Calculated properties

Q: What does r²SCAN give for neutral In_i in GaIn2Ag9 (P4/mmm) (calculated in a cell of 24 atoms) (remark: doubtful)?
A: The density of states within about 0.4 eV of the Fermi energy is 0.259 states/eV per atom.

Q: What does HSE give for the (001) surface plane of V2TaN (C2/m) (11.2 Å thick layer) (remark: doubtful)?
A: The maximum local spin moment is 2.404 μ_B.

Task: estimate the r2SCAN+D3(BJ) result for Mg_Be in Be2SrK2F8 (R-3m) (1 of 8 replaced).
Answer: substitution energy E_sub 0.62 eV

Q: What does r2SCAN+rVV10 give for neutral V_Li (site 2 of 3) in Li5HF4 (R-3m) (calculated in a cell of 40 atoms)?
A: The net spin magnetic moment per cell is 1 μ_B and the maximum local spin moment is 0.250 μ_B.

Q: What does HSE give for the (100) surface of Tl5Br4I (C2/m) (20.3 Å film)?
A: The EA is 2.75 eV.

Task: estimate the GGA-PBEsol result for the (100) surface plane of FeYF6 (C2/m) (5.2 Å thick layer).
Answer: γ_surf 0.69 J/m²

Task: estimate the r²SCAN result for SnSi3 (Pmmn).
Answer: a 4.035 Å, unit-cell edge length b 8.086 Å and c-axis lattice parameter 5.741 Å

Task: estimate the HSE result for Au4SiGeO6 (P1) (remark: doubtful: it includes the strain energy of another functional's geometry).
Answer: mixing energy relative to Au2GeO3 and Au2SiO3 in the Cc structure 2.062 meV atom⁻¹

Measurements on undoped YN (Fm-3m) find a band gap of 1.5 eV.
Q: What does r2SCAN+D3(BJ) give for Ru_Y in rock-salt YN (1 of 16 replaced)?
A: The theoretical largest gap near EF is 0.800 eV.

Q: What does GGA-PBEsol give for the (11-20) surface of LaZnAsN (R3m) (7.9 Å film)?
A: The workfunction is 3.99 eV.

Task: estimate the GGA-PBEsol result for Al substituting for Si in Ba3Ga3Si2NbO14 (P321) (1 in 4).
Answer: net spin magnetic moment per cell 1 μ_B and maximum local spin moment 0.278 μ_B

Task: estimate the r²SCAN result for Pt3Sc2Ca (P4/mmm).
Answer: density of states within about 0.4 eV of the Fermi energy 0.480 states/eV per atom

Task: estimate the HSE result for Sn substituting for Mg (13-fold site) in Mg2Ga (P-62m) (1 in 18).
Answer: substitution energy E_sub 0.50 eV

Q: What does r2SCAN+rVV10 give for I_Br (2-fold site) in ScNaRb2Br6 (I4/m) (1 of 30 replaced)?
A: The substitution energy E_sub is 0.65 eV.

Q: What does HSE give for the (11-20) surface plane of GaCrNbC (P63mc) (7.5 Å thick layer)?
A: The magnetization M is 0.60 μB/atom.

Task: estimate the HSE06+D3 result for a two-dimensional crystal of CaSb2F12 (P-1) (1-layer-thick film).
Answer: theoretical minimum direct band gap 7.611 eV

Q: What does r2SCAN+SOC give for Sr7CaSb2As2 (C2) (middle pair) (remark: doubtful: it includes the strain energy of another functional's geometry)?
A: The defect–defect interaction energy (negative if attractive) is -0.011 eV.

Task: estimate the HSE result for Cu2In2Co (Fmmm).
Answer: theoretical energy gap 0.00 eV

Q: What does MACE-MPA-0 (machine-learned potential) give for CuTa2O6 (P-1) (remark: not the ground state; without LO-TO splitting)?
A: The top zone-centre optical mode is 821 1/cm.

Task: estimate the DFT-LDA result for Cu2NiCo (P3m1).
Answer: density of states within about 0.4 eV of the Fermi energy 0.904 states/eV per atom, electron spin polarization in an energy window around EF -52.98 % and maximum local spin moment 1.502 μ_B

Task: estimate the r²SCAN result for PtNi2F8 (C2/m) (remark: not the ground state).
Answer: magnetization M 0.36 μB/atom

Task: estimate the HSE03 result for the (11-20) surface of MgSn4Te5 (R-3m) (4.4 Å film).
Answer: EA 3.61 eV

Task: estimate the GGA-PBEsol result for the (100) surface plane of NiPd6Co2 (Fmmm) (5.7 Å thick layer).
Answer: workfunction 4.96 eV

Q: What does r2SCAN+rVV10 give for Nb_Sn in SnTi3 (Pm-3m) (1 of 8 replaced)?
A: The density of states within about 0.4 eV of the Fermi energy is 1.234 states/eV per atom.